compound; space group; functional; result; observed
BaCa; Fd-3m, cubic; r2SCAN; mean Bader charge (Ba) 0.48 e; -
EuFe2Br8; C2/m, monoclinic; r2SCAN+U+rVV10; "electron mass (along c) 1.4 m_e; electron mass (along b) 42 m_e"; -
Na2PbUF8; Pmmm, orthorhombic; r2SCAN+U; hole mass (along b) 24 m_e; -
Fe9Ti3O16; P-1, triclinic; r2SCAN+U; mean electron effective mass 41.00 m_e; -
VIr2Pt; Ama2, orthorhombic; r2SCAN; "plasma frequency 3.90 eV; rms Fermi velocity 3.58 ×10⁵ m/s; resistivity times mean free path 13.1 ×10⁻¹⁶ Ω m²; lowest plasma frequency 3.44 eV; highest plasma frequency 4.19 eV; resistivity times mean free path along best axis 11.7 ×10⁻¹⁶ Ω m²"; -
FrLa2AgS4; Cmcm; r2SCAN+rVV10 shifted to the HSE06 gap; "refractive index at 589 nm (along a) 2.50; refractive index at 589 nm (along b) 2.42; refractive index at 589 nm (along c) 2.51"; -
HfZrCoNi; F-43m, cubic; r2SCAN; "magnetisation 0.051 T; spin polarisation at Fermi level 9 %"; -
Ta5VFe4; P4/mmm; r2SCAN; volume 15 Å³/atom; -
hexagonal WO3; P6/mmm, hexagonal; r2SCAN; "bulk over shear modulus 1.58; longitudinal sound speed 7.45 km/s; transverse sound speed 4.36 km/s; mean sound speed 4.84 km/s; Debye temperature 585 K; minimum lattice thermal conductivity 1.5 W/(m K)"; WO3 (phase not stated): Debye temperature = 380 K (1 to 55 K, calorimetric, heat capacity)
Nb3GeC2; P63/mmc, hexagonal; r2SCAN; "unscreened plasma energy of free electrons 4.50 eV; least unscreened plasma energy over polarisations 4.04 eV; lowest plasmon 22.00 eV; plasmonic quality −ε1/ε2 at 633 nm 0.13; sunlight absorbed by an opaque piece 36 %; daylight through a 10 nm film 21 %"; -
LiAc2RuO6; C2/m, monoclinic; r2SCAN; "electron density of states mass 1.9 m_e; effective density of conduction states at 300 K 6.5e+19 per cm³; distance to the next conduction band of its spin 0.31 eV; hole mass 4.0 m_e; hole density of states mass 5.2 m_e; effective density of valence states at 300 K 3e+20 per cm³"; -
NiRu2Pt2; I4/mmm, tetragonal; r2SCAN; "reflectance (450 nm) 73 %; reflectance (550 nm) 75 %; reflectance (633 nm) 76 %; reflectance (650 nm) 75 %"; -